Calculated properties

Sr5Au2Ga in Fmmm, Cd substituting for Ga, 1 in 4 by PBEsol -> near-Fermi-level density of states (DOS, window half-width ≈ 0.4 eV) 0.784 states/eV per atom
Cd₂HgZnSe₄ in P4̄m2, neutral vacancy on the cadmium sublattice (V_{Cd}), 32-atom cell, from the pure elements by PBEsol -> E_f 2.92 eV
VPt₇ (100) surface in I4/mmm, 3.9 Å film by PBEsol -> near-Fermi-level density of states (DOS, window half-width ≈ 0.2 eV) 1.200 states/eV per atom, maximum spin magnetic moment on a single atom 0.000 μ_B
Ti₂NbIn (001) surface in Cmcm, 9.4 Å film by AM05 (remark: doubtful: it includes the strain energy of another functional's geometry) -> surface energy 2.03 J m-2
Na₃PoF in Pm3̄m, neutral vacancy on the sodium sublattice (V_{Na}), 40-atom cell, from the pure elements by r2SCAN -> E_f 2.36 eV
Ta₄BiS₇ in Cm, middle pair by r²SCAN+D3(BJ) -> near-Fermi-level density of states (DOS, window half-width ≈ 0.4 eV) 0.473 states/eV per atom
Hf₃TiMo₄N₄ in I4mm by r2SCAN -> K_0 266 GPa
Cd₆Sn₂S₄TeSe₃ in Fmm2 by PET-OMat-S (machine-learned potential) -> formation energy from the elements -0.44 eV atom⁻¹
Ta₂WMoSe₈ in P1, sulfur at the selenium position (S_{Se}) (site 7 of 8), 1 in 16 by r²SCAN+rVV10 -> substitution energy E_sub -0.66 eV
Sr2HgAsSb in Cmc21, (100) surface, 6.9 Å film by HSE06 -> mean nearest-neighbour distance 2.884 Å, distance between the top and bottom atomic planes of the slab 6.378 Å, shortest nearest-neighbor distance 2.554 Å
AgCrO₃F in C2/m by PET-OMat-S+D3(BJ) (machine-learned potential) -> lowest q = 0 optical phonon frequency ν_opt (minus sign if imaginary) 40.87 cm⁻¹
Nb₈CN₃ in P3̄m1, neutral carbon-on-nitrogen antisite defect (C_{N}) (site 2 of 2), 48-atom cell, from the pure elements by PET-MAD-S 1.6 (machine-learned potential) -> E_f 0.85 eV
TaTiNbW4Cr in Cm by HSE06 (remark: doubtful: it includes the strain energy of another functional's geometry) -> enthalpy of mixing ΔH_mix from the R3̄m end members TaNb₂W₄Cr and TaTi₂W₄Cr -1.715 meV/atom
Ca2Cu2Ga in C2/c, (010) surface, 5.6 Å film by HSE06 -> theoretical bandgap energy 0.00 eV
Sc3InAl2N6 in Cm, neutral Al-on-Sc antisite (site 3 of 3), 36-atom cell by LDA -> theoretical max. energy gap near E_F 1.337 eV, theoretical electronic gap between occupied and empty levels 1.337 eV
TiPt5Au3 in Imm2 by EAM (force field) -> modulus of rigidity (Hill average) 33.91 GPa, polycrystalline Young's modulus (Hill) 96.47 GPa, max. Γ phonon freq. (computed cell) 224.7 cm⁻¹, enthalpy of mixing ΔH_mix from the I4/mmm end members TiPt₈ and TiAu₈ 162.9 meV/atom, ν_H 0.422, polycrystalline P-wave velocity 3.669 km/s
Ga₃Al₃As₂Sb₄ in P3m1, boron at the gallium position (B_{Ga}) (site 2 of 3), 1 in 12 by r2SCAN -> theoretical electronic gap between occupied and empty levels 0.000 eV
In₃Ga₄AlSb₈ in Cm, neutral antimony-on-indium antisite defect (Sb_{In}) (site 1 of 3), 48-atom cell by mBEEF (remark: doubtful: the moment doesn't fit the electron count, so bands are partly filled on this k-mesh) -> M_tot per cell 0.649 μ_B, maximum spin magnetic moment on a single atom 0.097 μ_B
YScPd (101̄0) surface in P6̄2m, 6.1 Å film by PBEsol -> near-Fermi-level density of states (DOS, window half-width ≈ 0.2 eV) 1.794 states/eV per atom
CrMo3C2N2 in P3m1, (11-20) surface, 7.0 Å film by r²SCAN+rVV10 (remark: doubtful) -> magnetic moment 0.15 μB/atom
V2CuAl in P4/mmm, Ni substituting for Cu, 1 in 8 by r2SCAN -> substitution energy E_sub -0.39 eV
La2YCu3O6 in C2/m by SevenNet-0 (machine-learned potential) -> modulus of rigidity (Hill average) 24.93 GPa, polycrystalline Young's modulus (Hill) 69.16 GPa, ν_H 0.387, polycrystalline P-wave velocity 5.108 km/s, aggregate shear-wave velocity V_S 2.193 km/s, Debye characteristic temperature from elastic data 284.5 K
Zr₄NbN₅ in R3̄m, neutral carbon interstitial (Cᵢ), 30-atom cell, from the pure elements by r2SCAN -> E_f 3.82 eV
CuMnBiSe₃ (010) surface in P2₁/m, 5.9 Å film by HSE06 (remark: not the ground state) -> theoretical bandgap energy 0.46 eV
ZrTaSe₄ in P3̄m1, bismuth at the selenium position (Bi_{Se}) (next to 3 Ta), 1 in 16 by optB88-vdW (remark: doubtful: it includes the strain energy of another functional's geometry) -> substitution energy E_sub 1.93 eV
LiCe₂O₃H in Immm by SevenNet-0 (machine-learned potential) -> atomic volume 11.7 A^3/atom
Nb₃In in Pm3̄n by MS-B86bl -> near-Fermi-level density of states (DOS, window half-width ≈ 0.4 eV) 1.293 states/eV per atom
FePb₂ in I4/mcm by SevenNet-l3i5 (machine-learned potential) -> single-crystal elastic constant C44 4.66 GPa, max. Γ phonon freq. (computed cell) 123.5 cm⁻¹, ν_H 0.436, polycrystalline P-wave velocity 2.793 km/s, aggregate shear-wave velocity V_S 0.943 km/s, Debye characteristic temperature from elastic data 113.4 K
ilmenite-type ZnGeO₃ in R3̄, nickel at the germanium position (Ni_{Ge}), 1 in 8 by HSE06 -> substitution energy E_sub 3.11 eV
AuCuIn in I4mm by r2SCAN -> near-Fermi-level density of states (DOS, window half-width ≈ 0.4 eV) 0.299 states/eV per atom
Sc₅Bi₄Se (100) surface in I4/mmm, 8.3 Å film by optPBE-vdW -> workfunction 4.03 eV
RbAlBiH in P3m1 by PBEsol0 -> theoretical bandgap energy 1.75 eV